Computed values

YMg₂ (No. 227) by anisotropic Eliashberg theory in PBEsol → superconducting temperature by anisotropic Eliashberg theory 1.0 K